Calculations on an O atom (of a hydroxyl; neighbours Ga at 2.00 Å (which has 5 O), In at 2.19 Å (5 O), In at 2.40 Å (6 O); H at 0.986 Å; 0.99 Å from the defect) at interstitial H (charge +1; as a hydroxyl; nearest metals Ga at 2.5 Å, In at 2.6 Å, Ga at 2.6 Å, In at 2.7 Å and In at 2.9 Å) in a-InGaO (In:Ga = 1:2) (1 eV broadening, energy scale calibrated to ZnO's measured peak) with LAK with a full core hole on r2SCAN geometries (remark: not checked against measurements; a learned potential made the glass) yield a peak absorption cross section at the oxygen K edge (1st peak out of 2) of 0.83 Mb and an oxygen K-edge photoabsorption cross section at peak 2 of 2 of 1.46 Mb.
With rev-vdW-DF2, we obtain for the band of the O-H stretch of hydrogen-bonded OH bonded to two Hf (one mode per cell) at the reacting site before the step O-H* + RuCp2 → O-Ru(C5H5)* + CpH on hydroxylated (-111) face of monoclinic-phase HfO2 with singly coordinated OH at 2.3 nm⁻² and bridging OH at 2.3 nm⁻² (1.3 nm² cell) (remark: such values missed their lab check in r2SCAN+rVV10) a harmonic wavenumber of 2972 cm⁻¹.
Calculations on the hydrogen–tin complex (H_{i}–Sn_{Si}) in α-quartz SiO2 (net spin 1 μB at charge 0 and 0 μB at charge -1) with HSE06 (remark: it has rearranged away from the named sites; such values missed their lab check) yield a PL FWHM (0 K, electron capture, initial charge 0) of 0.51 eV.
Calculations on a substitutional tantalum impurity at the titanium site (Ta_{Ti}) in rhombohedral BaTiO3 with DD-RSH-CAM (remark: this method missed its lab check on levels) yield a FWHM at 300 K of the luminescence from hole capture by a centre of charge 0 of 0.73 eV.
With r2SCAN+rVV10, we obtain for Si3N4(10-10) (β phase, clean surface + 0.8 adsorbed HBr per nm²) (1.32 nm² cell) (remark: a rebuilt layer, which a real surface needn't reach; from a provisional projection) a mean ICOHP per Br-Si bond, added Br with 1 Si neighbors of -7.04 eV and an avg. Br-Si bond order from ICOBI, added Br on 1 Si of 0.91.
Calculations on Ge on Y's site next to Zr on Y's site in cubic Y2O3 (Ia-3) (in its lowest form at each charge) with DD-r2SCAN (remark: not checked against measurements) yield a V_rel (q = 0) of -3.2 Å3, a (dE_f/dε_∥)_min over orientations, (001) biaxial strain, tension positive, q = 0 of -34 meV/%, a max. slope of formation energy vs. (001) biaxial tensile strain across orientational variants of the defect, charge 0 of 82 meV/%, a strain derivative of the defect formation energy for uniaxial stress along [110] (tensile strain positive), charge state 0, minimum over defect orientations of -25 meV/% and a maximum ∂E_form/∂ε over orientations, uniaxial tension along [110] with lateral relaxation, charge state 0 of 70 meV/%.
Calculations on the band of the rock of CH3 bonded to Si (mixed with the antisymmetric Si-C stretch of CH3 bonded to Si; the lower in wavenumber of 2 such; 2 modes per cell) at the reacting site after the step Si-H* + SiMe3(NMe2) → Si-SiMe3* + HNMe2 on Si(111), with one H on each top Si atom (1.2 nm² cell) with rev-vdW-DF2 (remark: not checked against measurements; the product may have lower forms) yield an IR intensity per cell with the field normal to the surface of 0.0 km/mol.
With r2SCAN ΔSCF, we obtain for Mg on Ga's site next to N on O's site in beta-Ga2O3 (C2/m) (charge 0, on the O site with 3 Ga at 1.84 to 1.94 Å and the Ga site with 6 O at 1.94 to 2.07 Å, atom: Mg with 5 O at 2.00 to 2.13 Å and 1 N at 2.12 Å, part of the defect) (remark: such values missed their lab check, which had only other elements; the frozen core may make Mg's shifts 10 to 20% too large) a Mg 2p binding energy minus that of magnesium substituting for gallium in charge state -1 of 0.24 eV, an initial-state term of ΔEB(Mg 2p) (reference: Mg on the Ga site, defect charge -1) of 0.30 eV and a final-state contribution to the Mg 2p core-level shift relative to Mg on the Ga site in charge state -1 of -0.06 eV.
Calculations on outward transport of fluorine atoms at the ScSi (010) facet terminated by scandium (axes c < a < b, 1.7 F atoms/nm², from its most stable site up to 2.15 Å deep to that on the surface) with RPBE + harmonic transition-state theory on rescaled rev-vdW-DF2 geometries and vibrations (remark: not checked against measurements; run without spin, though it may be magnetic; metastable, as a structure with a displaced host atom lies lower; a lower minimum on the inner side makes the barrier from there higher; the saddle leads to a state with a displaced host atom) yield a log10 of the rate coefficient in 1/s at 200 °C of 11.6, a log10 of the rate coefficient in 1/s at 300 °C of 11.9 and a log10 of the rate coefficient in 1/s at 400 °C of 12.0.
Calculations on an O atom (neighbours Ga at 1.78 Å (which has 4 O), Ga at 1.79 Å (4 O); 2.94 Å from the defect) at interstitial H (charge -1; as H on metal; nearest metals Ga at 1.5 Å, Ga at 2.7 Å, Ga at 2.8 Å, Ga at 3.2 Å and Zn at 3.3 Å) in amorphous InGaZnO4 with a low mass density of 5.53 g cm⁻³ with r2SCAN (remark: not checked against measurements; a learned potential made the glass; usually not the lowest form at this charge; includes a lasting rearrangement of the glass; without the cell's charged background, about 0.2 eV higher per unit of positive charge; with the core hole its sign may differ) yield an O 1s BE shift (initial state only) vs. mean O BE of the defect-free film of -1.06 eV and an initial-state ΔBE(O 1s) vs. the same atom without the defect of -1.41 eV.
Calculations on gaseous MnO3 (name: manganese trioxide) with binary-encounter-Bethe (BEB) theory on G0W0 levels//ωB97X-D3(BJ) (remark: not checked against measurements) yield a peak value of the total electron ionisation cross-section Q_ion of 7.59 Å² and an electron energy at which the ionization cross section peaks of 105 eV.
Calculations on H transfer from adsorbed SiH2CH3 to the Ni/Si-terminated NiSi(010) surface (unit cell with b < a < c) to give SiHCH3* and H* with RPBE//rev-vdW-DF2 (remark: not checked against measurements; a bond is so stretched that an adsorbate may be little more than its pieces) yield a ΔE_rxn (species adsorbed separately) of -0.58 eV.
Calculations on the yttrium–hafnium complex (Y_{Al}–Hf_{Al}) in corundum (Al2O3) (charge 0, spin 1/2, about C3 symmetry, nucleus: O with 3 Al at 1.84 to 1.98 Å and 1 Hf at 2.04 Å, 2.04 Å from the atom with the most spin, mean of 3 alike) with r2SCAN on HSE06 geometries yield an atomic spin population (Voronoi partitioning) of 0.030 electrons.
Calculations on an ordered monolayer of the carboxylic acid C12H22O2 (R-COOH → RCOO* + H*, R = undec-10-enyl, H* on a surface anion) on uncoated rutile-phase TiO2(110) (5.23 molecules per nm², 2 per cell) with r2SCAN+rVV10 on rev-vdW-DF2 geometries (remark: not checked against measurements; sensitive to the slab's thickness; not every molecule is bonded to the surface; protons moved, so the layer isn't quite the equation's product) yield a SAM formation energy per molecule vs the unfunctionalized surface and gas-phase precursor (negative if exothermic) of -2.26 eV.
Calculations on a substitutional ruthenium impurity at the titanium site (Ru_{Ti}) in tetragonal SrTiO3 (I4/mcm, No. 140) (net spin 2 μB at charge 0 and 1 μB at charge -1) with HISS (remark: depends on the cell's size; may include a distortion of the host itself; such values missed their lab check) yield a lattice relaxation energy in charge state 0, starting from the relaxed structure of charge state -1 of 0.95 eV, a Huang–Rhys S of the final charge state 0 after a vertical transition at the geometry of charge state -1 of 22, an effective phonon energy ħΩ in charge state 0, along the 0/-1 configuration coordinate of 35 meV, a lattice relaxation energy in charge state -1, starting from the relaxed structure of charge state 0 of 0.95 eV, a Huang–Rhys S of the final charge state -1 after a vertical transition at the geometry of charge state 0 of 21 and an effective phonon energy ħΩ in charge state -1, along the 0/-1 configuration coordinate of 36 meV.
With DD-r2SCAN, we obtain for a substitutional zirconium impurity at the magnesium site (Zr_{Mg}) in MgO (net spin 1 μB at charge +1 and 2 μB at charge 0) (remark: such values missed their lab check) a FWHM at 0 K of the luminescence from hole capture by a centre of charge 0 of 0.76 eV.
Calculations on the reaction Cu(hfac)(vtms)* + H* → Cu(vtms)* + Hhfac* on Al-terminated θ-CuAl2(001) precovered with 13.7 H per nm² (1.83 nm² cell, Hhfac: hexafluoroacetylacetone (enol), hfac: hexafluoroacetylacetonate, vtms: vinyltrimethylsilane, SiC5H12) with rev-vdW-DF2 (remark: this method missed its lab check on clean surfaces' barriers; the surface itself rearranges; the layer rearranges into a higher form than its reference, and a lower one may exist; it may split as it lands; may include a further rebuilding of the surface) yield an activation barrier from reactants adsorbed at infinite separation of 1.92 eV.
With HSE06 ΔSCF, we obtain for a Ge atom (bonded to 3 Ge at 2.48 to 2.54 Å; 4.7 Å from the defect's centre; 2.1 Å into the Ge from the interface) at interstitial H (charge -1; 5.0 Å into the Ge from the interface) in a stack of GeO2 on Ge(001) (remark: atoms' shifts narrowly missed their lab check; one small model of the interface) a Ge 2p binding energy shift with respect to the same atom without the defect of -0.86 eV.
Calculations on the product complex of the gas-phase ligand exchange Hf(CH3O)4 + GeH4 → HfH(CH3O)3 + GeH3OCH3 (singlet) with ωB97M-V//ωB97X-D3(BJ) (remark: not checked against measurements) yield an enthalpy at 298 K with respect to the infinitely separated reactants of 75.1 kJ mol⁻¹.
With r2SCAN on r2SCAN+rVV10 geometries, we obtain for a Mg atom (in C5H5Mg; bonded to 5 C, and to Si of the surface) of the adsorbed product of the step Si-H* + MgCp2 → Si-Mg(C5H5)* + CpH on H/Si0.5Ge0.5(100)-(2×1) with two H per dimer, one on each atom (coverage 0.82 per nm²) (remark: one random arrangement of the alloy; the product may have lower forms) a ground-state Bader charge of Mg of 1.52 e, a Bader charge of Mg with the core hole (hole charge included) of 1.40 e and an increase in the adsorbate's Bader electron population with the core hole (an overestimate of the charge transfer) of 0.79.
With r2SCAN molecular dynamics, we obtain for one impact of a neutral 25 eV H atom on freestanding monolayer h-BN (incident along the normal, on a line that passes 0.71 Å from B at the top and 0.73 Å from N at the top, slab at 0 K, depths below the host's highest atom, negative above it) (remark: one trajectory, not a mean) a lattice kinetic energy of the slab at time 5.3 fs of 2.81 eV, a lattice kinetic energy of the slab at time 6.4 fs of 3.22 eV, a lattice kinetic energy of the slab at time 7.4 fs of 2.78 eV, a lattice kinetic energy of the slab at time 8.4 fs of 2.21 eV, a lattice kinetic energy of the slab at time 9.4 fs of 1.67 eV and a lattice kinetic energy of the slab at time 49.6 fs of 2.11 eV.
With HISS, we obtain for H_i in a-In-Sn-Zn-O (In:Sn:Zn = 3:1:2) (145-atom sample no. 3, Fermi level at the conduction band minimum, against ½H2) (remark: a learned potential made the glass; the activation energy is too high, to judge by measurements on In-Ga-Zn oxides) an E_form,min + E_mig (long-range), charge +1 of 0.14 eV.
Calculations on tungsten diffusion via vacancies in AuAl2 (Fm-3m, No. 225) (on Al's site, paired with a vacancy of Al) with r2SCAN (remark: not checked against measurements) yield a binding energy of the solute–vacancy pair (positive values mean binding) of 0.88 eV.
With r2SCAN+rVV10, we obtain for one Ar atom in non-crystalline Na2Si2O5 (at one cell's lowest site, centred 2.82 Å from the nearest atom of the undisturbed glass, closest contact Ar to Na 2.89 Å) (remark: not checked against measurements; a learned potential made the glass) a ΔE_sol (free gas → dissolved state, negative if exothermic) of -0.11 eV and a zero-point correction to the dissolution energy of 0.02 eV.
Calculations on a single Ti adatom at a B step (with a triangular microfacet) of Au(111) with transition-state theory on PBEsol with r2SCAN+rVV10's prefactor (remark: the same calculation in r2SCAN+rVV10 missed its lab check on barriers; the adatom is metastable, as it's lower once it enters or rearranges the surface) yield a hopping rate per path for step descent at 25 °C of 15000 s⁻¹, a hopping rate per path for step descent at 100 °C of 660000 s⁻¹, a hopping rate per path for step descent at 250 °C of 5.1e+07 s⁻¹ and a hopping rate per path for step descent at 400 °C of 5.6e+08 s⁻¹.
With r2SCAN on r2SCAN+rVV10 geometries, we obtain for a W atom (bonded to 6 F, and to N of the surface) of intact adsorbed WF6 on AlN(10-10), with one NH2 on each top Al and one H on each top N (coverage 1.08 per nm²) (remark: at best metastable, as a reacted form is lower; a bond of the surface opens) a ground-state Bader charge of W of 3.24 e.
With r2SCAN+rVV10//rev-vdW-DF2, we obtain for the elementary step Al(N(CH3)2)Cl* → N(CH3)2* + AlCl* on Ni2Al3(10-11) (Al termination) (remark: the same calculation in rev-vdW-DF2 missed its lab check) an intrinsic activation energy of the surface step, from the adsorbed reactant of 0.92 eV.
With transition-state theory on r2SCAN+rVV10, we obtain for P/1H-WS2 (one P atom, free-standing monolayer, one top-side V_S) (remark: not checked against measurements; bonds of the sheet break open; new bonds form within the sheet; a lower path may be missing; the atom probably desorbs more easily than it passes; rough, by a factor of ten or more; no tunnelling) a base-10 log of the rate constant for penetrating the sheet in s⁻¹, from the site reached on landing from above, at 25 °C of -101.2, a log10 of the prefactor for crossing the barrier through the sheet in s⁻¹ (from where it lands from above, 25 °C) of 12.7, a base-10 log of the rate constant for penetrating the sheet in s⁻¹, from the site reached on landing from above, at 400 °C of -37.7 and a log10 of the prefactor for crossing the barrier through the sheet in s⁻¹ (from where it lands from above, 400 °C) of 12.8.
With r2SCAN on r2SCAN+rVV10 geometries, we obtain for a Cl atom (in Cl4Ta; bonded to Ta, and to Rh of the surface; one of 3 alike) of the adsorbed product of the step TaCl5 → TaCl4* + Cl* on clean Rh(111) surface (coverage 1.01 per nm²) (remark: the product may have lower forms) a ground-state Bader charge of Cl of -0.52 e, a Bader charge of Cl with the core hole (hole charge included) of -0.02 e, an increase in the adsorbate's Bader electron population with the core hole (an overestimate of the charge transfer) of 0.68 and a spread of initial-state Cl 2p3/2 binding-energy shifts over like sites (maximum minus minimum) of 0.14 eV.
Calculations on Si substituting for Ga at an undissociated screw dislocation in GaP (F-43m, No. 216) (Burgers vector 1/2⟨110⟩, line along ⟨110⟩, core structure: glide set, reconstructed with a double period, one defect per 15.4 Å of line) with HSE06 on r2SCAN geometries (remark: the same calculation in r2SCAN missed its lab check in Si) yield a dislocation binding energy of the defect with charge +1, positive if attractive of 0.20 eV.
With G0W0@ωB97X-D3(BJ)//ωB97X-D3(BJ), we obtain for gaseous AlMe(NEtMe) (name: (ethylmethylamido)(methyl)aluminium) (remark: not checked against measurements) a binding energy of the occupied level numbered 1 from the HOMO, degenerate sets counted once of 7.5 eV, a binding energy of the occupied level numbered 2 from the HOMO, degenerate sets counted once of 8.5 eV, a binding energy of the occupied level numbered 3 from the HOMO, degenerate sets counted once of 10.6 eV, a binding energy of the occupied level numbered 4 from the HOMO, degenerate sets counted once of 11.0 eV, a binding energy of the occupied level numbered 5 from the HOMO, degenerate sets counted once of 12.2 eV and a binding energy of the occupied level numbered 6 from the HOMO, degenerate sets counted once of 12.5 eV.
With r2SCAN on HSE06 geometries, we obtain for the nitrogen–manganese complex (N_{i}–Mn_{Ga}) in GaN (charge +1, spin 2, about Cs symmetry, nucleus: Ga with 4 N at 1.94 to 1.97 Å, 3.16 Å from the atom with the most spin, mean of 2 alike) (remark: a state with opposed spins is lower; not HSE06's ground state; the isotropic part lacks core polarization; in a test radical the isotropic part was over 25% off the all-electron value) a ⁶⁹Ga isotropic hyperfine coupling of 13.9 MHz and an axial hyperfine coupling constant b of ⁶⁹Ga (with A∥ = a + 2b) of 0.70 MHz.